Simulation summary

Mo4Ni5Si3 (P2/m, no. 10)
functional: r2SCAN meta-GGA
largest atomic moment: 0.11 μB
magnetisation: 0.04 T
size of the spin polarisation at Fermi level: 3 %
lead of parallel spins over the best other order: 0.0 meV per magnetic atom